adsorbed SiCl<sub>2</sub>N(CH<sub>3</sub>)<sub>2</sub> on Sc–Si-terminated ScSi(010) (lattice constants ordered c < a < b) by r²SCAN+rVV10//rev-vdW-DF2 (remark: the same calculation in rev-vdW-DF2 missed its lab check; some starts fell apart, so it may be short-lived) => formation energy w.r.t. CH<sub>4</sub>(g), NH<sub>3</sub>(g), SiH<sub>4</sub>(g), HCl(g) and H<sub>2</sub>(g) -2.33 eV
O interstitial near the amorphous Al<sub>2</sub>O<sub>3</sub>/amorphous InGa<sub>3</sub>Zn<sub>2</sub>O<sub>8</sub> interface, 2.2 Å into the amorphous InGa3Zn2O8 from interface 1, bonded to 1 Al + 1 In + 1 Zn at charge +2, bonded to 2 Al + 1 Ga + 1 Zn at charge -2, Fermi level at the VBM of amorphous InGa3Zn2O8, against O2 molecules by HSE (remark: one site in one model; not converged with the cell's size; its depth differs with its charge; not checked against measurements) => formation energy (q = -1) 3.78 eV
interstitial O near the interface of SiO<sub>2</sub> on the polar faces of 4H-SiC, 0.6 Å into the amorphous SiO2 from interface 2, the C face, (000-1), of 4H-SiC against SiO2, bonded to 2 Si at charge 0, bonded to 2 Si at charge -2, Fermi level at the VBM of 4H-SiC, against O2 molecules by HISS (remark: one site in one model; includes a wider rearrangement of the stack; its rebonding leaves an atom further out short of a bond; the defect moves or rebonds away from this site; not converged with the cell's size; not checked against measurements) => formation energy (q = -2) 3.84 eV
Hf(cyclo[C(CH2)CHCHCHCH]) adsorbed on Hf/N-terminated HfN(100) by RPBE//rev-vdW-DF2 (remark: the same calculation in rev-vdW-DF2 missed its lab check) => reaction energy of formation from solid hafnium, gaseous CH<sub>4</sub> and gaseous H<sub>2</sub> 7.27 eV
near-interface O interstitial in Al<sub>2</sub>O<sub>3</sub>/Ge(001), 0.1 Å into the amorphous Al2O3 from interface 2, the lower (001) face of Ge against Al2O3, bonded to 1 Al + 2 Ge at charge 0, bonded to 2 Ge at charge -2, Fermi level at the VBM of Ge, against O2 molecules by HSE (remark: one site in one model; the defect moves or rebonds away from this site; not converged with the cell's size; not checked against measurements) => formation energy (q = 0) -2.03 eV
Ni(cyclo[C(CHCH3)CHCHCHCH])(EtCp) adsorbed on Al-terminated Ni2Al3(10-11) by r²SCAN+rVV10//rev-vdW-DF2 (remark: the same calculation in rev-vdW-DF2 missed its lab check; some starts fell apart, so it may be short-lived) => reaction energy of formation from solid nickel, gaseous CH<sub>4</sub> and gaseous H<sub>2</sub> 12.67 eV
further B atom added to Ir(211) with an existing B coverage of 3.7 atoms nm⁻², cell cross-section 1.09 nm^2 by RPBE//rev-vdW-DF2 (remark: the same calculation in rev-vdW-DF2 missed its lab check on clean surfaces) => ΔE<sub>f</sub> [BH<sub>3</sub>(g)/H<sub>2</sub>(g) reference] -0.87 eV, ΔE<sub>ads</sub> relative to the clean surface (positive = weaker adsorption) 1.06 eV
SiH<sub>3</sub>SiH<sub>2</sub>SiH<sub>2</sub> on Ni-terminated δ-Ni<sub>2</sub>Si(100) (b < a < c setting) with 2.9 CH<sub>2</sub>CHCH<sub>2</sub> nm⁻² preadsorbed, cell cross-section 1.05 nm^2 by rev-vdW-DF2 (remark: this method missed its lab check on clean surfaces; the layer rearranges into a higher form than its reference, and a lower one may exist; an adsorbate has partly split) => ΔE<sub>f</sub> [SiH<sub>4</sub>(g)/H<sub>2</sub>(g) reference] -1.81 eV, ΔE<sub>ads</sub> relative to the clean surface (positive = weaker adsorption) 1.93 eV
V_O containing one H in amorphous Ga_1Sn_2Zn_4O_x, site-averaged, E<sub>F</sub> at the CBM, relative to ½O<sub>2</sub> and ½H<sub>2</sub> by HISS (remark: a learned potential made the glass; not checked against measurements) => defect formation energy, q = +1 3.71 eV
near-interface H interstitial in HfO<sub>2</sub>/Si(001), 0.8 Å into the amorphous HfO2 from interface 2, the lower (001) face of Si against HfO2, bonded to 1 O at charge +1, bonded to 2 Hf at charge -1, Fermi level at the VBM of Si, against H2 molecules by HSE (remark: one site in one model; not checked against measurements) => formation energy (q = +1) -0.68 eV
interstitial F in amorphous Ga-Zn oxide (Ga:Zn = 1:1), at a site where it rests at charge -1 as a fluoride ion, with F bonded to Ga at 1.88 Å, Zn at 2.14 Å, Fermi level at the conduction band minimum, against ½F2 by HSE06 (relaxed in HSE06) (remark: a learned potential made the glass; not checked against measurements; one site in one model) => defect formation energy, q = -1 -3.57 eV
F on O's site in amorphous Ga-Zn oxide (Ga:Zn = 1:5), at an O site originally bonded to Ga at 1.87 Å, Zn at 2.02 Å, Zn at 2.03 Å, Zn at 2.12 Å, Fermi level at the conduction band minimum, against ½F2 and ½O2 by HSE (remark: a learned potential made the glass; not checked against measurements; one site in one model; includes a lasting rearrangement of the glass) => defect formation energy, q = +1 -0.96 eV